First-principles data

When the band of the symmetric Ta-N stretch of NH bonded to three Ta (mixed with the skeletal bend at NH bonded to three Ta; 11 modes per cell) on θ-TaN(0001), with a full layer of NH in the places of the next N (in-plane cell area of 0.9 nm²) is calculated with PBEsol (remark: an idealized termination), the d_avg of the bonds involved in the stretching mode is 2.093 Å. When an adatom of fluorine on the (100)-oriented tungsten surface (F at 1.2 at./nm², strongest binding site) is calculated with rev-vdW-DF2, the F height above the topmost atoms of the clean surface is 2.01 Å, the F–W nearest-neighbour distance is 1.92 Å and the q_Bader(F) is -0.66 e. We ran DD-PBE0 on HSE06 geometries on the silicon-vacancy pair (Si_Ga–V_Ga) in zinc-blende GaAs (charge -1, spin 1/2, about C1 symmetry, nucleus: As with 3 Ga at 2.45 Å, with the most spin) (remark: the isotropic part lacks core polarization) and found that its ⁷⁵As isotropic hyperfine coupling constant a_iso is 336 MHz and its ⁷⁵As anisotropic HFCC (A∥ − A_iso)/2 is 120 MHz. We ran PBEsol ΔSCF on r2SCAN+rVV10 geometries on a C atom (bonded to 3 H and N) of intact adsorbed HNEtMe on hydroxylated monoclinic HfO2(-111), with 2.3 terminal OH and 2.3 bridging OH per nm² (coverage 0.76 per nm²) (remark: not checked against measurements) and found that its core-level C 1s binding-energy shift (relative to C bonded to 3 H and N in gaseous HNEtMe) is -0.80 eV. We ran transition-state theory on RPBE with r2SCAN+rVV10's prefactor on a lone Nb ad-atom on Cu(110) (remark: the same calculation in r2SCAN+rVV10 missed its lab check on barriers; the adatom is metastable, as it's lower once it enters or rearranges the surface; functionals disagree on its spin; the prefactor is assumed, and may be tenfold off; only a scale, as the barrier is under 3 kT) and found that its adatom-surface atom exchange rate per path at 250 °C is 1.7e+11 s⁻¹ and its adatom-surface atom exchange rate per path at 400 °C is 3e+11 s⁻¹. We ran HISS on a nickel dopant on a titanium site (Ni_Ti) in rutile TiO₂ (total magnetic moment 1 μB for q = +1 and 0 μB for q = 0) (remark: one charge is never the lowest (negative U); the spin is unsure; the same atoms are lower as another defect; a lower electronic state was found; depends on the cell's size; the host also self-traps holes; from an extrapolated curve; such barriers missed their lab check, and real ones can be far lower) and found that its classical hole capture barrier at charge 0 from the configuration coordinate diagram is 0.04 eV and its activation barrier for capture of a hole at charge 0, Marcus model is 0.03 eV. When a lithium dopant on a scandium site (Li_Sc) in cubic Sc₂O₃ (Wyckoff 8a site with 6 O neighbours, mean distance 2.12 Å, under the most favourable growth conditions, Δμ_Li = -2.8 eV and Δμ_Sc = -8.01 eV relative to the elemental phases) is calculated with r2SCAN with HSE06 band edges (remark: not checked against measurements), the ΔE_f(q = +2) with the Fermi energy at the VBM is 2.27 eV, the ΔE_f(q = +1) with the Fermi energy at the VBM is 3.27 eV, the ΔE_f(q = 0) with the Fermi energy at the VBM is 4.21 eV, the ΔE_f(q = -2) with the Fermi energy at the VBM is 6.16 eV and the defect formation energy at mid-gap is 0.47 eV. We ran r2SCAN on an additional indium atom in the amorphous Ta₃₉Al₁₄N₄₇ matrix (largest-void insertion with ionic relaxation, mean of the per-site values) (remark: a learned potential made the glass) and found that its net Bader charge on In in the relaxed resting position is 0.15 e, its Bader volume of In at its equilibrium site is 19.1 Å3, its magnetic moment of In at rest (not at a saddle point) is 0 Bohr magnetons and its d_min(In–X) at rest, X = any neighbouring atom is 2.32 Å. When the reaction HI* + Cl* → HCl* + I* on Ir(111) precovered with 7.8 Cl per nm² (1.03 nm² cell) is calculated with r2SCAN+rVV10//rev-vdW-DF2 (remark: the same calculation in rev-vdW-DF2 missed its lab check on clean surfaces' barriers; the layer rearranges into a higher form than its reference, and a lower one may exist; the barrier may be too high, as the path starts above the reactants' lowest state; the search may have missed a lower arrangement of the layer), the transition-state energy relative to the separately adsorbed reactants is 1.11 eV and the reverse barrier height, E_b,rev, from products at infinite separation on the surface is 1.85 eV. When crystalline GaAlAs₂ (P-4m2) with 6.8×10²⁰ cm⁻³ of Cd impurities at 6.25% Ga-site occupancy (periodically doped ordered alloy, neutral impurities, r2SCAN cell parameters from before doping, excluding SOC) is calculated with HSE06 on r2SCAN geometries (remark: not checked against measurements), the height of the zone-center valley above the bottom of the conduction band in the pure host is 0.051 eV, the doping-induced shift of the Γ valley relative to the conduction band edge is 0.029 eV, the energy of the conduction valley at 0.94 of the way from Γ to M relative to the band edge in the undoped host is 0.254 eV and the doping-induced change in the separation from the CB minimum of the conduction valley at 0.94 along Γ→M is -0.007 eV. We ran DD-PBE0 on HSE06 geometries on the sulfur-vacancy pair (S_N–V_Al) in 2H-AlN (charge +1, spin 3/2, about Cs symmetry, nucleus: Al with 4 N at 1.88 to 1.89 Å, 1.88 Å from the atom with the most spin, mean of 2 alike, the higher in isotropic coupling's size of 2 such) (remark: the ground state is unsure; the isotropic part lacks core polarization) and found that its ²⁷Al isotropic hyperfine coupling constant is -9.69 MHz and its b(²⁷Al) = (A_∥ − A_iso)/2 is 0.33 MHz. We ran DLPNO-CCSD(T)/CBS//B3LYP-D4 plus ωB97M-V/SMD solvation on the reaction of the F⁻ anion with Ge(OH)F₂–SiH₃ (model compound for SiGe) that cleaves the Ge–Si linkage in water (3 extra explicit H2O, [etchant] = 1 M, associative pathway) (remark: this method missed its lab check; ωB97M-V's barriers for Ge and SiGe are far above those from measured etch rates) and found that its ΔG‡ at 25 °C (maximum rise in G from the reactants or any prior minimum) is 176.5 kJ/mol and its log10 k (Eyring, per bond, k in s⁻¹, 25 °C, 1 M etchant) is -18.1. When the etch step (*Ge)2(*GeH)GeCl + HF(g) → (*Ge)2GeClF + *GeH2 (HF breaking the Ge-Ge dimer bond) on Ge(100)-(2×1), with one H on each dimer atom (1.28 nm² cell) is calculated with HSE06-D3(BJ)//r2SCAN+rVV10 with a ωB97M-V cluster correction (remark: r2SCAN+rVV10 missed its lab check on barriers), the activation energy E_a with respect to the adsorbed reactant state is 1.63 eV, the ΔE‡ measured from the separated reactants is 1.31 eV and the E_a,rev is 1.79 eV. We ran LAK on r2SCAN geometries on tantalum-doped α-Ga₂O₃ (R-3c), 6.25% Ga-site substitution, 2.6×10²¹ cm⁻³ (periodically repeated neutral dopants, lattice constants fixed at the undoped r2SCAN values, no SOC) (remark: not checked against measurements; dopant states pin the Fermi level, so the carrier count is an estimate) and found that its mean energy of the third-lowest majority-spin Ta d conduction-band level relative to the VBM is 5.82 eV, its bottom of the third-lowest majority-spin Ta d level in the conduction band (above the valence band edge) is 5.78 eV, its top of the third-lowest majority-spin Ta d level in the conduction band (above the valence band edge) is 5.97 eV, its filling of the third-lowest conduction-band Ta d level (majority spin) is 0.0 % and its share on Ta of the third-lowest majority-spin Ta d level in the conduction band is 75 %. We ran r2SCAN with half a core hole on an O atom (neighbours Ga at 1.82 Å (which has 4 O), Ga at 1.87 Å (4 O), Ga at 2.19 Å (5 O); 2.62 Å from the defect) at an O vacancy (charge +2; the missing O was bonded to 2 Ga and 1 Zn; nearest metals Ga at 1.6 Å, Ga at 2.4 Å, Zn at 2.7 Å, Ga at 3.0 Å and Ga at 3.5 Å) in amorphous indium gallium zinc oxide with an atomic ratio of In:Ga:Zn = 1:4:1 (remark: such values missed their lab check; a learned potential made the glass; includes a lasting rearrangement of the glass) and found that its O K-edge XANES onset shift (same atom, with defect minus without) is 0.25 eV and its O K-edge XANES centroid shift (same atom, with defect minus without) is 0.16 eV. We ran LAK ΔSCF on r2SCAN geometries on an O atom (of a hydroxyl; neighbours Ga at 1.85 Å (which has 4 O), Zn at 1.97 Å (4 O); H at 0.971 Å; 0.97 Å from the defect) at interstitial H (charge +1; as a hydroxyl; nearest metals Ga at 2.4 Å, Zn at 2.6 Å, Ga at 2.7 Å, Zn at 2.9 Å and Ga at 3.1 Å) in amorphous gallium zinc oxide with an atomic Ga:Zn ratio of 1:1 (remark: a learned potential made the glass; without the cell's charged background, about 0.2 eV higher per unit of positive charge) and found that its E_B(O 1s) − ⟨E_B(O 1s, defect-free film)⟩ is 1.72 eV. We ran rev-vdW-DF2 on Al(CH₃)₃ on Al-terminated Al₃Ti(110) with 8.6 Br atoms per nm² preadsorbed (in-plane cell area 1.4 nm²) (remark: the surface itself rearranges; the layer rearranges into a lower form than its reference; an adsorbed state may be short-lived; it may split as it lands; the layer has a lower arrangement that the search missed; may include a further rebuilding of the surface) and found that its max. Al-C bond length (adsorbate) is 1.98 Å. We ran LDA on r2SCAN+rVV10 geometries on a freestanding (101)-oriented tetragonal ZrO₂ (P42/nmc) thin film with a thickness of 6 cation layers (clean film indexed on a 3.6 × 3.6 × 5.2 Å cell, 1 Sn_Zr per 45 Å² surface supercell, dopants just beneath the outermost cation layer) (remark: not checked against measurements) and found that its solution energy (taking up rutile SnO2 and giving off monoclinic ZrO2) is 0.326 eV per Sn and its doping-induced shift of the dopant-side vacuum level relative to the far-side vacuum level is 0.01 eV. When interstitial S at a high-Σ asymmetric grain boundary in bcc Mo (Σ75, (3 -4 0)/(2 -11 10), 52.2°) (rank 67 among 93 sites, lowest MLIP energy first, solute density 0.67 nm⁻²) is calculated with r2SCAN, the d_min(S-Mo) is 2.29 Å, the Bader charge q_B of the S impurity is -1.17 e and the S solute Voronoi volume is 13.9 Å3. When a surface O atom (bonded to 2 Zr, and to Zr of the adsorbate; 0.4 Å below the adsorbate-free surface's top heavy atom) beside the adsorbed product of the step (O)2Zr(NEtMe)2* + H2O → (O)2Zr(NEtMe)(OH)* + HNEtMe (earlier: Zr(NEtMe)4 binds at O-H and loses NEtMe as HNEtMe, then the grafted group loses NEtMe as HNEtMe to another O-H) on hydroxyl-covered monoclinic ZrO₂(-111) with a bridging OH density of 4.5 × 10¹⁴ cm⁻² (0.75 nm⁻² coverage) is calculated with PBEsol ΔSCF on r2SCAN+rVV10 geometries (remark: its lab check passed, but had no case like this; the product may have lower forms), the O 1s BE (vs. E_vac of the adsorbate-free surface, one-point calibration to experiment) is 534.42 eV and the oxygen 1s core-electron binding energy shift (ΔCEBE) from the same level in the substrate is -0.41 eV. We ran HSE06 on interstitial O near the interface of amorphous HfO2 on amorphous In3GaZn2O8 (0.3 Å into the amorphous In3GaZn2O8 from interface 2, bonded to 1 Hf + 1 In + 1 O at charge 0, bonded to 2 Hf + 1 In at charge -2) (remark: one site in one model; the glass itself may hold the carrier; its depth differs with its charge; this method missed its lab check; includes rebonding) and found that its ΔQ = (Σ m_i ΔR_i²)^½ between charge states 0 and -2 is 21.2 amu^½ Å. When the surface reaction CF₂C(O)CHC(CF₃)O* → CF₃C(O)CHC(CF)O* + F* over θ-CuAl₂(101) (Al/Cu termination) is calculated with optB88-vdW//rev-vdW-DF2 (remark: the same calculation in rev-vdW-DF2 missed its lab check; the saddle has no imaginary mode on a rigid slab), the transition-state energy relative to the adsorbed reactant is 0.21 eV. When the first transition state in the aqueous cleavage of the Si-H bond of SiF3-H by HF with H3O⁺ (3 further explicit waters, etchant at 1 mol/L, its parts already together, associative path; at this point: Si-F forms, Si-O forms and H transfer) is calculated with B3LYP-D4/C-PCM, the Si–H distance to the leaving group is 1.460 Å and the imaginary frequency magnitude is 114 cm^-1. When an In atom (bonded to 6 O; 3.30 Å from the defect) at an O vacancy holding two H (charge +2; as one H on metal and a hydroxyl; the missing O was bonded to 2 In and 2 Zn; nearest metals Zn at 1.9 Å, In at 2.4 Å, Zn at 2.7 Å, In at 2.7 Å and Zn at 3.1 Å) in amorphous indium zinc oxide with an atomic In:Zn ratio of 1:2 is calculated with LAK on r2SCAN geometries (remark: such values missed their lab check, which had only other elements; a learned potential made the glass), the C_Q(¹¹⁵In) is 174 MHz.